Computed values

Within LAK on r²SCAN geometries, an In atom (bonded to 6 O; 3.96 Å from the defect) at an O vacancy holding one H (charge -1; as H on metal; the missing O was bonded to 1 In, 1 Ga and 1 Zn; nearest metals Ga at 1.4 Å, In at 1.7 Å, Zn at 2.2 Å, Zn at 3.3 Å and In at 3.5 Å) in amorphous InGaZnO4 (remark: such values missed their lab check, which had only other elements; a learned potential made the glass; metals trap two of the electrons, and in HSE06 such forms are almost never as stable as charge +1) is found to have a quadrupole coupling C_Q of ¹¹⁵In of -144 MHz.